## Hf2CrAl [P4/mmm]
r²SCAN results
absorption of a small sphere in water (400 to 700 nm): 7.9 μm²/μm³
absorption of a small sphere in water (700 to 1350 nm): 3.5 μm²/μm³

## PaCuSi [P63/mmc]
r²SCAN results
absorption of a small sphere in water (400 to 700 nm): 16 μm²/μm³
absorption of a small sphere in water (700 to 1350 nm): 5.0 μm²/μm³